Relaxed structures from a DFT study of C on Si's site next to interstitial Co in Si (Fd-3m)

They can include metastable forms and reference structures, such as a clean host or a free molecule. Learned potentials proposed many of the starting structures, and made any amorphous part.

A periodic cell (CCoSi255, charge +1, net moment 2 μB), relaxed in HSE06:
257
Lattice="-10.8781 10.8781 10.8781 10.8781 -10.8781 10.8781 10.8781 10.8781 -10.8781" pbc="T T T"
Si 9.518 6.798 -6.798
Si 9.517 12.228 -6.808
Si 6.798 14.956 -6.798
Si 5.439 5.439 -5.441
Si 10.881 5.444 -5.438
Si 8.157 8.159 -5.439
Si 5.438 10.876 -5.44
Si 8.159 13.592 -5.443
Si 5.437 16.314 -5.435
Si 4.079 4.08 -4.079
Si 9.518 4.079 -4.08
Si 14.956 4.08 -4.08
Si 6.788 6.809 -4.079
Si 12.247 6.809 -4.08
Si 9.518 9.519 -4.08
Si 6.796 12.238 -4.08
Si 5.442 2.722 -2.72
Si 16.316 2.72 -2.717
Si 2.719 5.439 -2.719
Si 8.154 5.444 -2.722
Si 13.596 5.439 -2.719
Si 5.42 8.176 -2.722
Si 10.878 8.159 -2.72
Si 8.157 10.878 -2.719
Si 5.435 13.601 -2.722
Si 2.71 16.308 -2.704
Si 4.09 1.366 -1.352
Si 9.518 1.36 -1.358
Si 6.801 4.082 -1.359
Si 12.236 4.078 -1.36
Si 17.666 4.081 -1.35
Si 4.075 6.803 -1.36
Si 9.517 6.798 -1.361
Si 14.952 6.798 -1.356
Si 6.794 9.521 -1.361
Si 12.237 9.514 -1.357
Si 4.066 12.243 -1.37
Si 9.518 12.228 -1.351
Si 1.37 4.079 -1.349
Si -0.005 0.012 0.013
Si 5.446 0.004 0.008
Si 2.738 2.723 0.019
Si 8.16 2.723 0.003
Si 13.595 2.717 0.001
Si 19.034 2.72 0.001
Si 0 5.439 0
Si 5.439 5.44 0.001
Si 10.874 5.436 0.001
Si 16.299 5.439 0.017
Si 2.71 8.166 -0.009
Si 8.156 8.157 0
Si 13.592 8.155 0.007
Si 5.43 10.883 -0.008
Si 10.877 10.861 0.016
Si 2.672 13.598 -0.047
Si 0.015 16.308 -0.009
Si 4.069 9.525 1.349
Si 1.349 12.243 1.347
Si 6.79 12.245 1.348
Si 4.047 14.959 1.328
Si 4.089 -1.353 1.37
Si 9.519 -1.332 1.389
Si 1.367 1.366 1.37
Si 6.808 1.365 1.372
Si 12.241 1.353 1.356
Si 17.677 1.356 1.357
Si -1.36 4.08 1.36
Si 4.11 4.08 1.391
Si 9.518 4.081 1.368
Si 14.931 4.076 1.385
Si 1.36 6.803 1.356
Si 6.798 6.8 1.359
Si 12.228 6.792 1.368
Si 9.516 9.489 1.385
Si 1.36 17.678 1.36
Si 5.447 -2.712 2.728
Si 10.88 -2.72 2.719
Si 2.728 0.004 2.727
Si 13.599 -0.005 2.717
Si 19.037 -0.017 2.703
Si -0.001 2.722 2.723
Si 10.874 2.705 2.716
Si 16.316 2.717 2.721
Si -2.722 5.439 2.72
Si 2.72 5.44 2.72
Si 8.142 5.43 2.729
Si -0.002 8.176 2.701
Si 5.423 8.156 2.704
Si -2.721 10.876 2.719
Si 2.711 10.883 2.71
Si 8.163 10.89 2.706
Si -0.003 13.601 2.716
Si 5.419 13.601 2.7
Si -2.716 16.314 2.718
Si 2.719 16.318 2.718
Si 0.001 19.035 2.719
Si 8.165 0.046 2.768
Si 5.485 2.72 2.766
Si 13.559 5.441 2.758
Si 10.877 8.118 2.765
Si 6.758 9.559 4.039
Si 4.082 -4.075 4.079
Si 9.519 -4.079 4.079
Si 1.364 -1.358 4.079
Si 12.24 -1.363 4.077
Si 17.677 -1.364 4.076
Si 6.807 -1.349 4.088
Si 4.091 1.365 4.089
Si 14.96 1.353 4.075
Si 12.2 4.042 4.116
Si 1.36 4.082 4.082
Si 9.51 6.727 4.131
Si -1.36 6.809 4.069
Si 4.079 6.799 4.079
Si 14.948 6.792 4.088
Si 1.359 9.52 4.074
Si 12.237 9.509 4.08
Si -1.361 12.238 4.077
Si 4.068 12.244 4.071
Si -4.079 14.956 4.079
Si 1.357 14.96 4.078
Si 6.787 14.957 4.068
Si 9.528 1.423 4.151
Si 6.872 4.07 4.153
Si 5.438 -5.439 5.438
Si 2.737 -2.703 5.44
Si 8.161 -2.718 5.442
Si 13.598 -2.72 5.437
Si 0.001 0 5.438
Si 5.487 0.046 5.445
Si 10.882 -0.001 5.435
Si 2.723 2.723 5.441
Si 13.601 2.705 5.442
Si -0.003 5.444 5.435
Si 5.448 5.43 5.423
Si 13.551 8.118 5.44
Si -2.72 8.159 5.438
Si 2.719 8.156 5.437
Si 8.106 8.195 5.387
Si 0 10.878 5.437
Si 5.425 10.89 5.443
Si -2.724 13.592 5.44
Si 2.715 13.6 5.439
Si 8.351 2.897 5.632
Si 10.713 5.167 5.603
Si 9.518 -6.797 6.799
Si 6.798 -4.079 6.799
Si 12.237 -4.079 6.798
Si 9.518 -1.355 6.799
Si 4.108 -1.332 6.8
Si 14.927 -1.332 6.797
Si 1.361 1.36 6.799
Si 6.87 1.423 6.809
Si 12.166 1.423 6.788
C 9.518 4.045 6.798
Si -1.36 4.079 6.799
Si 4.087 4.081 6.799
Si 14.948 4.081 6.798
Si 6.849 6.727 6.79
Si 12.186 6.727 6.807
Si -4.079 6.798 6.799
Si 1.358 6.798 6.798
Co 9.517 6.863 6.799
Si -1.36 9.519 6.799
Si 4.104 9.489 6.797
Si 9.517 9.533 6.799
Si -4.089 12.228 6.798
Si 1.368 12.228 6.799
Si 6.799 12.241 6.798
Si 10.684 2.897 7.965
Si 8.323 5.167 7.994
Si 10.882 -8.155 8.162
Si 8.153 -5.439 8.163
Si 5.438 -2.72 8.161
Si 10.874 -2.718 8.155
Si 2.719 -0.002 8.159
Si 8.154 -0.001 8.162
Si 13.549 0.046 8.152
Si -0.001 2.714 8.162
Si 5.435 2.705 8.155
Si -2.718 5.444 8.162
Si 2.72 5.436 8.154
Si 5.484 8.118 8.158
Si -5.44 8.157 8.16
Si -0.001 8.159 8.159
Si 10.929 8.195 8.21
Si -8.146 10.89 8.154
Si -2.721 10.878 8.16
Si 2.735 10.861 8.158
Si 8.15 10.876 8.166
Si 0.003 13.592 8.158
Si 9.507 1.423 9.446
Si 12.163 4.07 9.444
Si 9.518 -9.516 9.517
Si 9.517 -4.079 9.518
Si 6.796 -1.363 9.52
Si 12.228 -1.349 9.509
Si 4.075 1.353 9.522
Si 6.836 4.042 9.48
Si -4.081 4.082 9.515
Si 1.359 4.077 9.517
Si 9.526 6.727 9.467
Si -6.799 6.799 9.519
Si -1.361 6.809 9.528
Si 4.087 6.792 9.509
Si -4.079 9.521 9.523
Si 1.362 9.514 9.518
Si 6.799 9.509 9.517
Si 4.081 12.234 9.518
Si -9.479 9.559 9.557
Si 10.871 0.046 10.83
Si 5.477 5.441 10.839
Si 8.159 8.118 10.832
Si 8.156 -2.72 10.879
Si 5.437 -0.005 10.88
Si -2.72 2.722 10.874
Si 2.72 2.717 10.876
Si 8.162 2.705 10.881
Si -5.441 5.44 10.878
Si 0.001 5.439 10.877
Si -8.144 8.156 10.893
Si -2.718 8.176 10.896
Si 2.726 8.155 10.873
Si 0 10.876 10.878
Si 5.439 10.873 10.878
Si 6.794 -4.08 12.242
Si 4.076 -1.365 12.24
Si 9.517 -1.332 12.208
Si 1.359 1.356 12.24
Si 6.795 1.353 12.241
Si -1.361 4.08 12.237
Si 4.104 4.076 12.212
Si 9.518 4.081 12.229
Si -4.08 6.803 12.241
Si 1.364 6.798 12.233
Si 6.807 6.792 12.229
Si 4.081 9.514 12.235
Si 9.519 9.489 12.213
Si 5.431 -2.723 13.603
Si 2.719 -0.005 13.598
Si 0.002 2.72 13.597
Si 5.44 2.717 13.597
Si -2.721 5.44 13.597
Si 2.736 5.439 13.58
Si 5.444 8.155 13.59
Si 1.369 4.081 14.947
Si 6.795 -1.364 14.958
Si -1.361 1.362 14.958
Si 4.076 1.356 14.958
Si 4.083 6.798 14.953
Si 0.007 -0.003 16.31
Si 5.422 -0.018 16.317
Si -2.724 2.723 16.313
Si 2.72 2.72 16.314
Si 0.004 5.439 16.312
Si 4.054 -1.389 17.678
Si 1.358 1.362 17.677

A periodic cell (CCoSi255, net moment 1 μB), relaxed in HSE06:
257
Lattice="-10.8781 10.8781 10.8781 10.8781 -10.8781 10.8781 10.8781 10.8781 -10.8781" pbc="T T T"
Si 8.174 10.886 -8.169
Si 10.868 8.158 -8.148
Si 9.498 6.8 -6.782
Si 5.43 5.447 -5.428
Si 8.125 8.158 -5.41
Si 10.874 10.88 -5.437
Si 5.44 16.313 -5.437
Si 9.503 4.09 -4.074
Si 12.234 6.796 -4.082
Si 9.509 9.518 -4.075
Si 6.807 12.247 -4.083
Si 4.079 14.948 -4.075
Si 4.062 4.144 -4.032
Si 6.734 6.816 -4.032
Si 5.422 2.742 -2.716
Si 10.867 2.731 -2.716
Si 16.321 2.721 -2.719
Si 13.597 5.434 -2.726
Si 2.686 5.528 -2.664
Si 8.135 5.455 -2.716
Si 5.35 8.191 -2.664
Si 10.873 8.155 -2.72
Si 2.751 10.789 -2.664
Si 8.143 10.872 -2.715
Si 5.433 13.582 -2.715
Si 4.074 1.371 -1.356
Si 9.488 1.389 -1.356
Si 14.959 1.364 -1.357
Si 1.352 4.112 -1.351
Si 6.73 4.147 -1.357
Si 12.233 4.085 -1.358
Si 9.506 6.803 -1.356
Si 6.766 9.525 -1.351
Si 12.236 9.516 -1.365
Si 4.086 12.205 -1.351
Si 9.508 12.231 -1.361
Si 1.364 14.946 -1.356
Si 6.792 14.948 -1.361
Si 4.077 17.676 -1.365
Si 3.788 7.089 -1.119
Si 1.65 9.228 -1.119
Si 0.007 0.005 -0.005
Si 5.434 0.007 0.003
Si 10.86 0.017 -0.003
Si 16.329 0.013 0.002
Si 2.717 2.741 -0.002
Si 13.596 2.724 0
Si 8.114 2.764 -0.001
Si 10.871 5.443 0.003
Si 0.087 5.527 0.028
Si 5.327 5.551 -0.03
Si 8.137 8.16 -0.002
Si 0.112 10.766 -0.03
Si 5.351 10.79 0.028
Si 10.872 10.87 -0.005
Si 2.721 13.576 -0.002
Si 8.121 13.56 0.002
Si 0.004 16.31 0.003
Si 5.431 16.312 -0.005
C 2.719 8.158 0.172
Si 1.553 6.992 1.253
Si 3.885 9.325 1.253
Si 4.082 -1.358 1.367
Si 9.515 -1.356 1.358
Si 14.962 -1.355 1.357
Si 1.364 1.369 1.356
Si 6.794 1.368 1.363
Si 12.233 1.363 1.358
Si 17.7 1.383 1.355
Si -1.306 4.133 1.364
Si 4.078 4.106 1.354
Si 9.51 4.083 1.363
Si 14.959 4.089 1.353
Si 6.772 6.799 1.354
Si 12.236 6.796 1.367
Si -1.334 9.518 1.354
Si 9.508 9.513 1.356
Si 1.36 12.211 1.354
Si 6.744 12.184 1.364
Si -1.356 14.949 1.363
Si 4.074 14.947 1.356
Si 1.356 17.675 1.367
Si -1.351 20.398 1.353
Si 5.448 -2.719 2.73
Si 10.878 -2.716 2.715
Si 2.718 0.005 2.72
Si 8.16 0.003 2.723
Si 13.593 -0.001 2.715
Si 0.01 2.732 2.719
Si 5.436 2.733 2.714
Si 10.874 2.718 2.723
Si 16.324 2.735 2.709
Si -2.707 5.45 2.719
Si 8.144 5.442 2.714
Si 13.596 5.43 2.73
Si 2.731 5.496 2.684
Si 5.381 8.147 2.684
Si 0.057 8.17 2.684
Si 10.873 8.159 2.72
Si 2.707 10.821 2.684
Si -2.706 10.875 2.714
Si 8.145 10.867 2.719
Si 0.002 13.583 2.714
Si 5.428 13.585 2.719
Si -2.722 16.313 2.723
Si 2.72 16.312 2.72
Si 4.081 -4.082 4.081
Si 14.956 -4.079 4.084
Si 1.357 -1.358 4.081
Si 6.818 -1.361 4.096
Si 12.238 -1.361 4.084
Si 17.693 -1.363 4.058
Si -1.352 1.368 4.077
Si 4.081 1.368 4.076
Si 9.523 1.354 4.088
Si 14.953 1.376 4.058
Si -4.072 4.087 4.077
Si 1.367 4.118 4.051
Si 6.8 4.078 4.084
Si 12.239 4.06 4.096
Si -1.322 6.806 4.051
Si 4.087 6.79 4.097
Si 9.509 6.796 4.076
Si -4.071 9.52 4.076
Si 1.351 9.527 4.097
Si 6.76 9.511 4.051
Si -1.362 12.239 4.084
Si 4.071 12.199 4.051
Si 9.509 12.23 4.077
Si 1.357 14.949 4.076
Si 6.79 14.949 4.077
Si -4.085 14.963 4.088
Si 5.442 -5.441 5.442
Si 2.719 -2.72 5.439
Si 13.597 -2.72 5.434
Si 5.444 0.003 5.438
Si 16.356 0.039 5.381
Si -2.712 2.728 5.436
Si 2.721 2.741 5.423
Si 8.162 2.716 5.441
Si 0.007 5.446 5.437
Si 10.874 5.433 5.438
Si -2.699 8.16 5.423
Si 2.719 8.158 5.443
Si 8.137 8.157 5.423
Si -5.436 10.883 5.438
Si 5.431 10.87 5.437
Si -2.724 13.601 5.441
Si 2.717 13.576 5.423
Si 8.15 13.589 5.436
Si -0.006 16.314 5.438
Si 8.191 -2.719 5.468
Si 10.886 -0.008 5.45
Si 13.597 2.687 5.468
Si 5.445 5.432 5.453
Si -0.007 10.885 5.453
Si 12.176 -4.141 6.735
Si 15.018 -1.298 6.735
Si 6.807 -4.079 6.803
Si 4.082 -1.358 6.796
Si 9.582 -1.377 6.846
Si 6.813 1.349 6.804
Si 12.254 1.295 6.846
Si 1.36 1.371 6.789
Si -1.354 4.085 6.796
Si 4.084 4.073 6.807
Si 9.529 4.064 6.804
Si -4.068 6.799 6.789
Si 1.362 6.801 6.805
Si 6.805 6.793 6.807
Si 12.235 6.796 6.796
Si -6.797 9.521 6.796
Si -1.367 9.524 6.807
Si 4.076 9.516 6.805
Si 9.506 9.518 6.789
Si 1.354 12.244 6.807
Si 6.792 12.231 6.796
Si -4.091 12.253 6.804
Si 4.078 14.946 6.789
Co 13.597 -2.72 7.935
Si 10.883 -8.144 8.163
Si 8.173 -5.434 8.163
Si 10.966 -2.752 8.214
Si 5.444 -2.717 8.158
Si 2.719 0.004 8.152
Si 8.181 -0.016 8.162
Si -0.005 2.718 8.159
Si 5.449 2.708 8.162
Si 10.894 2.696 8.162
Si -2.721 5.435 8.159
Si 2.721 5.436 8.163
Si 8.17 5.428 8.162
Si 13.594 5.434 8.158
Si -5.435 8.159 8.152
Si -0.004 8.16 8.163
Si 5.442 8.157 8.163
Si 10.873 8.158 8.153
Si -8.156 10.883 8.158
Si -2.732 10.889 8.162
Si 2.717 10.881 8.163
Si 8.159 10.882 8.159
Si 9.524 -9.509 9.517
Si 6.808 -6.793 9.517
Si 4.08 -4.078 9.513
Si 9.55 -4.087 9.527
Si 6.81 -1.365 9.522
Si 9.586 1.291 9.521
Si 4.083 1.354 9.521
Si 6.828 4.05 9.522
Si 1.357 4.075 9.521
Si -1.364 6.796 9.521
Si 4.086 6.791 9.522
Si 9.524 6.794 9.521
Si -4.086 9.523 9.52
Si 1.352 9.526 9.522
Si 6.802 9.52 9.521
Si 8.195 -8.122 10.88
Si 5.444 -5.432 10.873
Si 2.719 -2.72 10.881
Si 8.179 -2.721 10.876
Si 5.445 -0.005 10.881
Si 2.72 2.715 10.878
Si 8.202 2.675 10.878
Si -0.013 5.426 10.88
Si 5.456 5.421 10.875
Si -8.159 8.158 10.881
Si -2.725 8.16 10.878
Si 2.719 8.158 10.877
Si 8.163 8.157 10.878
Si 6.808 -4.074 12.234
Si 4.08 -1.357 12.245
Si 1.357 1.35 12.231
Si 6.807 1.356 12.241
Si -1.384 4.056 12.234
Si 4.083 4.076 12.236
Si -4.089 6.797 12.231
Si 1.354 6.794 12.236
Si 6.801 6.795 12.236
Si 5.443 -2.721 13.598
Si 2.72 0.009 13.608
Si -0.008 2.704 13.587
Si 5.442 2.721 13.601
Si -2.736 5.431 13.587
Si 2.723 5.44 13.593
Si 5.438 8.155 13.594
Si 1.363 4.062 14.936
Si -1.377 6.802 14.936
Si 4.081 -4.082 14.959
Si 1.357 -1.358 14.959
Si 4.077 1.379 14.975
Si 2.719 -2.72 16.317
Si -0.002 0.004 16.32
Si 2.72 2.752 16.346
Si -0.039 5.4 16.259
Si 1.359 1.369 17.682
Si -1.369 4.07 17.673
Si 1.361 -1.359 20.391

A periodic cell (CCoSi255, charge +1, net moment 2 μB), relaxed in DD-r2SCAN (8.5% exact exchange):
257
Lattice="-10.8755 10.8755 10.8755 10.8755 -10.8755 10.8755 10.8755 10.8755 -10.8755" pbc="T T T"
Si 9.516 6.796 -6.796
Si 9.515 12.224 -6.806
Si 6.796 14.951 -6.796
Si 5.438 5.437 -5.439
Si 10.878 5.441 -5.436
Si 16.312 5.437 -5.439
Si 8.155 8.156 -5.438
Si 5.436 10.873 -5.438
Si 8.157 13.588 -5.441
Si 5.435 16.31 -5.434
Si 4.079 4.078 -4.078
Si 9.516 4.077 -4.078
Si 14.953 4.078 -4.078
Si 6.787 6.806 -4.078
Si 12.244 6.806 -4.079
Si 9.516 9.516 -4.078
Si 6.794 12.235 -4.079
Si 5.441 2.72 -2.719
Si 16.312 2.718 -2.716
Si 2.719 5.437 -2.718
Si 8.153 5.441 -2.72
Si 13.593 5.437 -2.717
Si 5.42 8.172 -2.72
Si 10.876 8.156 -2.719
Si 8.155 10.874 -2.718
Si 5.433 13.597 -2.721
Si 2.706 16.304 -2.703
Si 4.088 1.364 -1.351
Si 9.516 1.359 -1.357
Si 6.799 4.08 -1.358
Si 12.233 4.076 -1.359
Si 4.075 6.8 -1.358
Si 9.515 6.796 -1.36
Si 14.948 6.795 -1.355
Si 6.792 9.517 -1.359
Si 12.234 9.511 -1.356
Si 4.066 12.239 -1.369
Si 9.516 12.224 -1.35
Si 4.076 17.672 -1.359
Si 1.37 4.077 -1.348
Si 17.662 4.079 -1.349
Si -0.005 0.01 0.013
Si 5.445 0.003 0.008
Si 10.876 -0.002 0.001
Si 2.737 2.721 0.019
Si 8.158 2.722 0.005
Si 13.592 2.716 0.001
Si 19.029 2.718 0.001
Si 0 5.437 0.001
Si 5.438 5.438 0.002
Si 10.871 5.434 0.002
Si 16.295 5.436 0.018
Si 2.711 8.162 -0.008
Si 8.155 8.153 0.001
Si 13.588 8.152 0.008
Si 5.429 10.879 -0.008
Si 10.875 10.857 0.016
Si 2.673 13.593 -0.046
Si 0.015 16.304 -0.012
Si 5.435 16.313 -0.001
Si 1.35 12.239 1.348
Si 6.789 12.24 1.349
Si 4.047 14.954 1.329
Si 4.087 -1.354 1.369
Si 9.517 -1.334 1.388
Si 1.367 1.364 1.37
Si 6.806 1.363 1.372
Si 12.238 1.353 1.357
Si 17.672 1.355 1.358
Si -1.36 4.078 1.36
Si 4.109 4.078 1.39
Si 9.516 4.08 1.369
Si 14.927 4.074 1.386
Si 1.36 6.8 1.357
Si 6.797 6.797 1.361
Si 12.225 6.79 1.369
Si 4.068 9.521 1.35
Si 9.514 9.486 1.385
Si 1.359 17.672 1.358
Si 5.445 -2.713 2.727
Si 2.727 0.003 2.727
Si 13.595 -0.006 2.717
Si 19.032 -0.018 2.703
Si 0 2.72 2.723
Si 10.872 2.705 2.718
Si 16.311 2.716 2.721
Si -2.721 5.437 2.72
Si 2.721 5.438 2.72
Si 8.141 5.429 2.731
Si -0.002 8.172 2.702
Si 5.423 8.154 2.705
Si -2.72 10.873 2.718
Si 2.711 10.879 2.711
Si 8.161 10.886 2.707
Si -0.002 13.597 2.714
Si 5.418 13.597 2.7
Si -2.715 16.31 2.717
Si 2.717 16.313 2.717
Si 0.001 19.029 2.718
Si 8.162 0.042 2.766
Si 5.483 2.717 2.765
Si 13.554 5.438 2.758
Si 10.874 8.116 2.766
Si 6.76 9.553 4.042
Si 4.08 -4.076 4.077
Si 9.516 -4.079 4.078
Si 1.363 -1.359 4.079
Si 6.805 -1.35 4.087
Si 12.237 -1.364 4.076
Si 17.672 -1.364 4.075
Si 4.09 1.363 4.088
Si 9.526 1.419 4.148
Si 14.955 1.353 4.075
Si 12.192 4.046 4.12
Si 1.36 4.08 4.081
Si 9.508 6.726 4.134
Si -1.359 6.806 4.069
Si 4.079 6.797 4.079
Si 14.944 6.79 4.087
Si 1.359 9.517 4.074
Si 12.235 9.506 4.078
Si -1.36 12.235 4.076
Si 4.067 12.24 4.071
Si -4.077 14.951 4.078
Si 1.356 14.956 4.077
Si 6.786 14.952 4.068
Si 6.87 4.067 4.151
Si 2.736 -2.704 5.439
Si 8.159 -2.719 5.441
Si 13.595 -2.72 5.435
Si 0.001 -0.001 5.437
Si 5.484 0.042 5.444
Si 10.879 -0.003 5.434
Si 2.723 2.722 5.44
Si 13.595 2.705 5.441
Si -0.002 5.441 5.434
Si 5.45 5.429 5.423
Si 13.547 8.116 5.439
Si -2.719 8.156 5.437
Si 2.719 8.153 5.436
Si 8.108 8.191 5.39
Si 0.001 10.874 5.436
Si 5.425 10.886 5.442
Si -2.723 13.588 5.438
Si 2.715 13.596 5.438
Si 8.152 13.596 5.434
Si 8.346 2.888 5.627
Si 10.705 5.172 5.608
Si 9.516 -6.796 6.797
Si 6.796 -4.079 6.798
Si 12.235 -4.079 6.797
Si 9.516 -1.356 6.797
Si 4.106 -1.334 6.798
Si 14.925 -1.334 6.796
Si 1.361 1.359 6.798
Si 6.866 1.419 6.808
Si 12.165 1.419 6.787
C 9.516 4.035 6.797
Si -1.36 4.077 6.797
Si 4.088 4.08 6.797
Si 14.944 4.08 6.797
Si 6.853 6.727 6.79
Si 12.178 6.726 6.805
Si -4.078 6.796 6.798
Si 1.358 6.796 6.797
Co 9.516 6.876 6.797
Si -1.36 9.516 6.797
Si 4.103 9.486 6.796
Si 9.516 9.529 6.797
Si -4.088 12.224 6.797
Si 1.368 12.224 6.798
Si 6.798 12.236 6.797
Si 10.686 2.888 7.967
Si 8.327 5.172 7.986
Si 10.879 -8.155 8.161
Si 8.151 -5.439 8.162
Si 5.436 -2.72 8.159
Si 10.872 -2.719 8.154
Si 2.719 -0.002 8.157
Si 8.152 -0.003 8.161
Si 13.547 0.042 8.151
Si -0.001 2.713 8.16
Si 5.436 2.706 8.153
Si -2.718 5.441 8.16
Si 2.72 5.434 8.153
Si 5.484 8.116 8.156
Si -5.439 8.153 8.158
Si 0 8.156 8.157
Si 10.923 8.191 8.204
Si -8.145 10.886 8.152
Si -2.72 10.874 8.158
Si 2.735 10.857 8.157
Si 8.148 10.871 8.165
Si 0.003 13.588 8.156
Si 9.505 1.419 9.447
Si 12.162 4.067 9.443
Si 9.516 -9.515 9.515
Si 9.515 -4.079 9.517
Si 6.794 -1.364 9.519
Si 12.226 -1.35 9.508
Si 4.076 1.353 9.52
Si 6.839 4.046 9.474
Si -4.08 4.08 9.514
Si 1.36 4.076 9.515
Si 9.523 6.727 9.46
Si -1.361 6.806 9.526
Si 4.087 6.79 9.507
Si -4.079 9.517 9.52
Si 1.362 9.511 9.516
Si 6.797 9.506 9.516
Si 4.08 12.23 9.516
Si -9.48 9.553 9.553
Si 10.869 0.042 10.829
Si 5.477 5.438 10.836
Si 8.157 8.116 10.829
Si 8.154 -2.72 10.877
Si 5.436 -0.006 10.877
Si -2.719 2.72 10.872
Si 2.72 2.716 10.874
Si 8.159 2.706 10.877
Si 0.001 5.437 10.875
Si -8.143 8.154 10.889
Si -2.718 8.172 10.893
Si 2.726 8.152 10.87
Si 5.437 10.87 10.876
Si 6.792 -4.08 12.24
Si 4.076 -1.365 12.237
Si 9.514 -1.334 12.207
Si 1.359 1.355 12.237
Si 6.793 1.353 12.237
Si -1.36 4.078 12.234
Si 4.104 4.074 12.209
Si 9.515 4.08 12.225
Si -4.08 6.8 12.238
Si 1.364 6.795 12.23
Si 6.806 6.79 12.226
Si 4.08 9.511 12.233
Si 9.517 9.486 12.21
Si 5.429 -2.723 13.6
Si 2.719 -0.005 13.594
Si 0.002 2.718 13.594
Si 5.439 2.716 13.593
Si -2.72 5.437 13.594
Si 2.736 5.436 13.577
Si 0.002 8.155 13.593
Si 5.443 8.152 13.587
Si 1.369 4.079 14.944
Si 4.083 6.795 14.949
Si 6.793 -1.364 14.954
Si -1.36 1.361 14.955
Si 4.076 1.355 14.954
Si 0.008 -0.004 16.305
Si 5.421 -0.018 16.314
Si 2.719 2.718 16.311
Si 0.004 5.436 16.309
Si 4.053 -1.39 17.674
Si 1.358 1.361 17.673
